Computed values

Within HSE06 hybrid DFT, one F atom replacing one O atom in a-InGaZnO4 cooled at a rate of 3 K ps⁻¹ (at an O site originally bonded to Ga at 1.87 Å, Zn at 2.06 Å, In at 2.12 Å) (remark: a learned potential made the glass; not checked against measurements; one site in one model; includes a lasting rearrangement of the glass) is found to have a transition level ε(+1/−1) measured down from the CBM of -0.78 eV.
the gas-phase dissociative ionization e⁻ + Ga(NCO)3 → Ga(NCO)2⁺ + NCO + 2 e⁻ was studied in ωB97M-V//ωB97X-D3(BJ) (remark: not checked against measurements), where its thermodynamic threshold energy at 0 K equals 12.18 eV.